{"formula": "cubic Cu", "sg": "Fm-3m", "case": "freestanding 1.07-nm-thick (100)-oriented thin film, 6 atomic layers, with 7.8 O atoms/nm² adsorbed in an ordered layer on the top face, 300 K, current along [011]", "xc": "PBEsol on rescaled r²SCAN geometries", "remark": "not checked against measurements", "width-normalized ballistic conductance at ΔE_F = -0.2 eV [G₀/nm]": 11.9, "width-normalized ballistic conductance at ΔE_F = -0.1 eV [G₀/nm]": 12.0, "width-normalized ballistic conductance at ΔE_F = +0.1 eV [G₀/nm]": 12.8, "width-normalized ballistic conductance at ΔE_F = +0.2 eV [G₀/nm]": 11.5}
{"formula": "gas-phase dissociation Mo(NtBu)2F2 → Mo(NtBu)F2 + NtBu", "xc": "ωB97M-V//ωB97X-D3(BJ)", "remark": "not checked against measurements", "bond dissociation energy (BDE) at 0 K [eV]": 4.34}
{"formula": "HF-aided aqueous reaction of water with the SiO2 model cluster SiF3-OSiH3 that breaks the Si–O bond", "case": "3 further explicit waters, etchant at 1 mol/L, an alternative to the lowest path found, associative path", "xc": "ωB97M-V/SMD//B3LYP-D4", "remark": "this method missed its lab check", "maximum Gibbs energy rise from the reactants or any minimum to a later transition state at 25 °C [kJ/mol]": 54.5}
{"formula": "In-Zn-O in the amorphous phase (In:Zn at. ratio 1:2)", "case": "O atom (bonded to 1 In and 3 Zn; 2.75 Å from the defect) at an O vacancy holding one H (charge +1; as H on metal; the missing O was bonded to 2 In and 2 Zn; nearest metals Zn at 1.9 Å, In at 2.1 Å, In at 2.3 Å, Zn at 2.9 Å and Zn at 3.5 Å)", "xc": "LAK on r²SCAN geometries", "remark": "such values missed their lab check; a learned potential made the glass; the sign means little, as η is near 1", "electric quadrupole coupling constant C_Q of the O-17 nucleus [MHz]": 2.26}
{"formula": "OH(ads) layer on NiSi(010) (Ni/Si-term., b < a < c)", "case": "1.16 nm² cell", "xc": "optB88-vdW//rev-vdW-DF2", "remark": "not checked against measurements; lies above a mixture of thinner and denser layers in rev-vdW-DF2", "mean reaction energy per adsorbate for forming the adlayer from H2O(g) and H2(g), at 3.5 nm⁻² [eV]": -1.37, "mean reaction energy per adsorbate for forming the adlayer from H2O(g) and H2(g), at 5.2 nm⁻² [eV]": -1.40}
{"formula": "clean (110) facet of W", "case": "reaction [C2H5S]* + MoCl5 → Cl* + [C2H5S]MoCl4 at a full inhibitor layer of ethanethiol (bound by EtSH → C2H5S* + ½ H2; 6.1 per nm²), 1.48 nm² cell, gas at 10 Pa", "xc": "transition-state theory on r²SCAN+rVV10", "remark": "not checked against measurements; each molecule is taken to wait as the bound ion; with estimated vibrations", "log10 of the reverse rate constant in s⁻¹ at 400 °C": 11.2, "Arrhenius activation energy for desorption of the gaseous product at 400 °C [eV]": 1.40, "log10 of the frequency factor for desorption of the gaseous product in s⁻¹ at 400 °C": 20.3, "common logarithm of k_des in s⁻¹ for the volatile product at 400 °C": 9.8, "log10 of the reactive sticking probability at 400 °C": -6.5}
{"formula": "α-cristobalite SiO2(101) with 4.9 single silanols per nm²", "case": "O atom (in C6H18HfN3OZn; bonded to Hf and Zn; accepting an H bond from O) of the adsorbed product of the step Zn-O-H* + Hf(NMe2)4 → Zn-O-Hf(NMe2)3* + HNMe2 (earlier: ZnMe2 binds at O-H and loses Me as CH4, then H2O replaces the grafted group's Me with OH, releasing CH4), coverage 0.61 per nm²", "xc": "r²SCAN on r²SCAN+rVV10 geometries", "remark": "the product may have lower forms", "ground-state q_Bader(O) [e]": -1.22, "Bader charge on O in the core-hole state, including the charge of the hole [e]": -0.74, "ΔN_Bader of the adsorbate (core-hole state minus ground state, overestimates charge transfer)": 0.13}
{"formula": "the gas-phase dissociation BMe(OtBu) → BMe + OtBu", "xc": "B2GP-PLYP-D3(BJ)//ωB97X-D3(BJ)", "remark": "not checked against measurements", "bond dissociation energy (BDE) at 0 K [eV]": 4.86}
{"formula": "amorphous Al2O3 surface with an OH density of 7.2 nm⁻²", "case": "reaction OH* + Hhfac → hfac* + H2O (Hhfac = hexafluoroacetylacetone (enol)), 1.11 nm² cell", "xc": "rev-vdW-DF2//r²SCAN+rVV10", "remark": "not checked against measurements; one patch of a glass that a learned potential made; the slab has a lower form", "reaction energy from the separated reactants to the adsorbed products [eV]": -1.14, "reaction energy including product desorption, relative to the separated reactants [eV]": 0.16, "desorption energy of the gaseous by-product [eV]": 1.30}
{"formula": "bare TiN(100) slab", "case": "(benzene)(1,3-cyclohexadiene)ruthenium adsorbed on a full inhibitor layer of acetic acid (bound by AcOH → C2H3O2* + ½ H2; 5.6 per nm²), less one molecule per cell,, 1.78 nm² cell", "xc": "r²SCAN+rVV10", "remark": "its electronic state is in doubt", "shortest adsorbate–surface C–Ti distance (C of the adsorbate, Ti of the surface) [Å]": 3.18, "z(Ru, precursor) − z(top heavy atom, undisturbed layer) [Å]": 0.9, "Bader net charge of the adsorbate [e]": 0.01}
{"formula": "thermal atomic layer deposition of ruthenium on Ru(0001) from ruthenium acetylacetonate (Ru(acac)3) and N2O", "case": "doses: 10 Pa for 2 s then 100 Pa for 10 s, with 5 s purges, acac: acetylacetonate", "xc": "a mean-field microkinetic model on rev-vdW-DF2 (worse than guessing on published processes)", "remark": "this model missed its lab check; the model has no sink for the precursor's carbon, so any that stays limits growth; rests on which adsorbates are assumed to crowd each other; the precursor may go on decomposing, so the real window may end far lower; the film may be impure", "lower limit of the ALD temperature window (scanned from 50 to 400 °C) [°C]": 300}
{"formula": "wurtzite GaN", "case": "B_N center, with the pure elements as reservoirs", "xc": "HSE06", "remark": "not checked against measurements", "defect formation energy at mid-gap [eV]": 5.30, "energetically most favorable charge state, Fermi level halfway between VBM and CBM [e]": 0.00, "formation energy (charge +4, Fermi level at VBM) [eV]": 0.14, "formation energy (charge 0, Fermi level at VBM) [eV]": 5.30, "formation energy (charge -1, Fermi level at VBM) [eV]": 7.03, "formation energy (charge -2, Fermi level at VBM) [eV]": 9.44}
{"formula": "gaseous SeF5", "case": "name: selenium pentafluoride", "xc": "binary-encounter-Bethe (BEB) theory on Hartree-Fock orbitals with an ωB97M-V threshold", "remark": "not checked against measurements", "total electron-impact ionization cross section at 15 eV [Å²]": 0.0678, "total electron-impact ionization cross section at 20 eV [Å²]": 0.354, "total electron-impact ionization cross section at 30 eV [Å²]": 2.38, "total electron-impact ionization cross section at 50 eV [Å²]": 5.07, "total electron-impact ionization cross section at 70 eV [Å²]": 6.36, "total electron-impact ionization cross section at 100 eV [Å²]": 7.08}
{"formula": "amorphous HfO2 surface with 6.7 OH groups per nm² on which MoF6 has dissociated into adsorbed MoF5 and F (one O atom moves from the surface to Mo as the product relaxes)", "case": "reaction MoOF5* + H2 → MoHF5(OH)*, 1.19 nm² cell, gas at 10 Pa", "xc": "transition-state theory on rev-vdW-DF2//r²SCAN+rVV10", "remark": "not checked against measurements; one patch of a glass that a learned potential made; the precursor's own reaction is doubtful; the product can fall back, so it assumes a further step that takes 1 s; with estimated vibrations", "log10 of the net rate per site in s⁻¹ at 150 °C, for this reaction in the absence of competing ones": -23.8, "log10 of the net rate per site in s⁻¹ at 250 °C, for this reaction in the absence of competing ones": -21.2, "log10 of the net rate per site in s⁻¹ at 350 °C, for this reaction in the absence of competing ones": -19.4, "log10 of the net rate per site in s⁻¹ at 450 °C, for this reaction in the absence of competing ones": -18.1}
{"formula": "amorphous mixed oxide of indium, gallium and zinc in the atomic proportions 1:1:2", "case": "O atom (bonded to 2 Ga and 1 Zn; 2.22 Å from the defect) at an O vacancy (charge +2; the missing O was bonded to 2 Ga and 1 Zn; nearest metals Ga at 2.1 Å, Zn at 2.4 Å, Zn at 3.1 Å, Ga at 3.2 Å and Zn at 3.5 Å)", "xc": "r²SCAN", "remark": "not checked against measurements; a learned potential made the glass; without the cell's charged background, about 0.2 eV higher per unit of positive charge; with the core hole its sign may differ", "O 1s binding energy shift in the initial-state approximation, relative to the O mean in the pristine film [eV]": 0.58, "initial-state contribution to the O 1s binding energy shift, referenced to the same atom with no defect present [eV]": 0.10}
{"formula": "Cl–Lu pair (neutral atoms, isolated)", "case": "lowest electronic state found", "xc": "scalar-relativistic r²SCAN", "energy of the next electron configuration found above the lowest at 1.4 Å separation [eV]": 0.79}
{"formula": "the gas-phase dissociation SiCl2BrI⁺ → SiClBrI⁺ + Cl", "xc": "ωB97M-V//ωB97X-D3(BJ)", "remark": "not checked against measurements", "reaction energy for dissociation at 0 K [eV]": 2.25}
{"formula": "clean (110) facet of Mo", "case": "reaction HfCp(OMe)3 → Hf(OMe)3* + C5H5* (HfCp(OMe)3 = (cyclopentadienyl)trimethoxohafnium), 1.12 nm² cell, gas at 10 Pa", "xc": "transition-state theory on rev-vdW-DF2//r²SCAN+rVV10", "remark": "this method missed its lab check on sticking probabilities; from a constrained structure, not a true saddle; with estimated vibrations", "lg(k/s⁻¹) for the reaction starting from the adsorbed state, 250 °C": 4.8}
{"formula": "HF adsorbed on Si(110), with one H on each top Si atom", "case": "coverage 0.80 per nm², intact", "xc": "RPA@PBEsol//r²SCAN+rVV10", "remark": "not checked against measurements", "adsorption energy, defined as E(adsorbate/surface) − E(surface) − E(free adsorbate) [eV]": -0.05}
{"formula": "amorphous mixed oxide of indium, gallium and zinc in the atomic proportions 4:1:1", "case": "O atom (bonded to 3 In and 1 Ga; 3.99 Å from the defect) at interstitial H (charge -1; as a hydroxyl; nearest metals In at 2.4 Å, In at 2.5 Å, In at 2.8 Å, In at 2.9 Å and In at 2.9 Å)", "xc": "LAK on r²SCAN geometries", "remark": "such values missed their lab check; a learned potential made the glass; it may ionize in a larger cell; metals trap two of the electrons, and in HSE06 such forms are almost never as stable as charge +1; includes a lasting rearrangement of the glass", "electric quadrupole coupling constant C_Q of the O-17 nucleus [MHz]": 2.07}
{"formula": "the aqueous cleavage of the Ga-O bond of Ga(OH)2(H2O)-OGa(OH)2(H2O) (a cluster model of Ga2O3) by H2PO4⁻", "case": "3 further explicit waters, etchant at 1 mol/L, an alternative to the lowest path found, a path on which the metal first binds the new group", "xc": "ωB97M-V/C-PCM//B3LYP-D4", "remark": "this method missed its lab check; the metal has fewer neighbors than in many solids, so may react far more easily than its film; the metal may hold too few waters; ωB97M-V's barriers on metals are below measured ones; forms with a further bridge, which can be much lower, were left out", "maximum Gibbs energy rise from the reactants or any minimum to a later transition state at 25 °C [kJ/mol]": 22.8}
{"formula": "uncovered (0001) face of cobalt", "case": "Mo atom (in F5Mo; bonded to 5 F, and to Co of the surface) of the adsorbed product of the step MoF6 → MoF5* + F*, coverage 1.19 per nm²", "xc": "RPBE ΔSCF on r²SCAN+rVV10 geometries", "remark": "not checked against measurements; the product may have lower forms; about the mean of a spin-split line; less sure for a transition metal in a compound", "ΔBE(Mo 3d5/2) vs. Mo bonded to 6 F in gas-phase MoF6, after adding the work function Φ of the adsorbate-free surface [eV]": -8.76}
{"formula": "polar orthorhombic (Pca21) Hf0.5Zr0.5O2 with Sc on 12.5% of the cation sites and Nb on 12.5% of the cation sites", "case": "stress-free, one quasi-random Hf12Zr12Sc4Nb4O64 cell, uniform polarization reversal through the tetragonal structure", "xc": "LDA", "remark": "not checked against measurements", "ΔE between final and initial polarization states, E_final − E_initial, with dopants kept on their original sites [meV per formula unit]": -1.7, "P_s = ΔP/2 along the c axis [μC/cm²]": 58.2}
{"formula": "bare C54-TiSi2(001)", "case": "reaction EtOH → C2H5O* + H* (by C-H scission, with further changes of bonds; EtOH = ethanol), 1.57 nm² cell, gas at 10 Pa", "xc": "transition-state theory on r²SCAN+rVV10", "remark": "this method missed its lab check on sticking probabilities; the slab has a lower form; with estimated vibrations", "log10 of the forward prefactor in s⁻¹ at 250 °C, with the adsorbed state as the initial state": 12.9, "lg(k/s⁻¹) for the reaction starting from the adsorbed state, 250 °C": 1.6}
{"formula": "C", "sg": "Fd-3m", "case": "N migration by the vacancy mechanism, path: the lowest for long-range travel, on C's site, paired with a vacancy of C, charge 0", "xc": "HSE06", "remark": "the same calculation in r2SCAN missed its lab check", "lowest principal value of the migration dipole tensor, P_saddle − ⟨P_ground⟩ with the ground state averaged over its orientations (positive when it dilates the lattice) [eV]": -34.2, "intermediate principal value of the saddle-point elastic dipole tensor relative to the orientation-averaged ground state (positive = expansive) [eV]": 2.6, "largest principal value of the saddle-point elastic dipole tensor relative to the orientationally averaged ground-state dipole tensor (positive for lattice expansion) [eV]": 12.3}
{"formula": "Pca2_1 ZrO2 (100) slab in vacuum (6 cation layers)", "case": "polar axis c, 1×2 cell, bare, doped with 1 Sr for Zr and 1 O vacancy per 51 Å² cell, dopants in the second cation layer", "xc": "one-shot HSE06 on r²SCAN+rVV10 orbitals and geometries", "remark": "not checked against measurements; includes a move of the O vacancy to the surface", "dopant formation energy with rock-salt SrO as source and monoclinic ZrO2 as sink [eV per Sr]": 0.548}
{"formula": "(0001) surface of β-Si3N4 with NH2 and NH coverages of 6.0 and 6.0 nm⁻²", "case": "Si atom (in C5H15N2Si; bonded to 2 N and C, and to N of the surface) of the adsorbed product of the step N-H* + SiMe2(NMe2)2 → N-SiMe(NMe2)2* + CH4, coverage 0.67 per nm²", "xc": "HSE06 ΔSCF on r²SCAN+rVV10 geometries", "remark": "its lab check passed, but had no case like this; the product may have lower forms", "Si 2p3/2 XPS binding energy referred to the vacuum level of the surface before adsorption and calibrated to a single measured peak [eV]": 105.04, "XPS chemical shift of Si 2p3/2 from the substrate component [eV]": 0.37}
{"formula": "nitrided SiO2/Si(001)", "case": "mean line of the regular Si atoms inside the Si in a stack", "xc": "HSE06 ΔSCF", "remark": "one small model of the interface", "Si 2p binding energy relative to the Si valence band maximum, calibrated to one measured line [eV]": 99.14}
{"formula": "amorphous mixed oxide of indium, gallium and zinc in the atomic proportions 1:3:2", "case": "Zn atom (neighbours O at 1.93, 1.99, 2.06, 2.11 and 2.14 Å; nearest metal Ga at 2.81 Å; 4.71 Å from the defect) at an O vacancy (charge +1; the missing O was bonded to 2 Ga and 1 Zn; nearest metals Ga at 1.6 Å, Zn at 1.9 Å, Ga at 2.5 Å, Ga at 3.0 Å and In at 3.5 Å)", "xc": "LAK on r²SCAN geometries", "remark": "not checked against measurements; a learned potential made the glass; it may ionize in a larger cell; the isotropic part lacks core polarization; this form is never the stable one in HSE06", "isotropic value of the ⁶⁷Zn hyperfine A tensor [MHz]": 23.2, "principal value of A(⁶⁷Zn) with the smallest magnitude [MHz]": 22.5, "principal ⁶⁷Zn HFCC (middle in magnitude) [MHz]": 22.7, "largest-magnitude principal value of the ⁶⁷Zn hyperfine tensor [MHz]": 24.5}
{"formula": "Si nitride Si-N bond cleavage by H2PO4⁻ (Si(NHSiH3)2F-NHSiH3 cluster, aqueous phase)", "case": "3 further explicit waters, etchant at 1 mol/L, associative path", "xc": "ωB97M-V/SMD//B3LYP-D4", "remark": "this method missed its lab check; ωB97M-V's Si-N barriers are far below those from measured etch rates", "gas-phase electronic energy component of the Gibbs free energy of activation at 25 °C [kJ/mol]": -157.3, "continuum solvation contribution to the Gibbs energy of activation at 25 °C [kJ/mol]": 123.5, "ZPE contribution to ΔG‡ at 25 °C [kJ/mol]": 11.0, "thermal enthalpy component of the free energy barrier at 25 °C [kJ/mol]": -2.3, "entropic contribution (−TΔS‡) to the Gibbs free energy of activation at 25 °C [kJ/mol]": 61.7}
{"formula": "an isolated pair of neutral Mg and As atoms", "case": "lowest electronic state found, head-on collision, by centre-of-mass energy", "xc": "scalar-relativistic LDA", "remark": "not checked against measurements", "internuclear separation at closest approach for E = 1000 eV [Å]": 0.4605, "internuclear separation at closest approach for E = 3000 eV [Å]": 0.3049}
{"formula": "Pca2_1 ZrO2 (001) slab in vacuum (6 cation layers)", "case": "polar axis c, 1×2 cell, with 2 × (OH⁻ added on the positive face and H⁺ added on the negative face) per 53 Å² cell", "xc": "LDA on r²SCAN+rVV10 geometries", "remark": "not checked against measurements", "specific surface energy (mean of both faces, relative to the crystal and free H2O at 0 K) [J m-2]": 1.2, "excess energy over the bulk monoclinic (P21/c) polymorph and free H2O molecules at 0 K [meV per cation]": 375.5, "parent bulk phase energy with the monoclinic (P21/c) bulk set to zero [meV per cation]": 40.1}